DFT results

According to r²SCAN+rVV10+SOC, a 2D sheet of Li2TeI6 [R-3] (2 layers) has a conduction-band effective mass of 1.60 m_0.
At the MN12-L level, RbCuH2 [Fd-3m] shows a conduction-band effective mass of 0.25 m_0.
At the DFT-PBEsol level, K2PbMoWO8 [R3m] (remark: doubtful) shows a conduction-band effective mass of 1.73 m_0.
According to DFT-PBEsol, Ca2CdAsBi [Cmc2_1] (remark: doubtful: the gap is so narrow that the bands may be inverted) has a conduction-band effective mass of 0.06 m_0.
According to HSE06+D3(BJ), Sb4SeSTe4 [Pm] (remark: doubtful: the gap is so narrow that the bands may be inverted) has a conduction-band effective mass of 0.21 m_0.
At the r²SCAN+SOC level, Ga2AlP2Sb [Imm2] shows a conduction-band effective mass of 0.21 m_0.
At the LMBJ level, BaSrAl4S4Se4 [C222] shows a conduction-band effective mass of 0.63 m_0.
At the DFT-r2SCAN level, Y2NiZnO6 [R-3] shows a conduction-band effective mass of 2.28 m_0.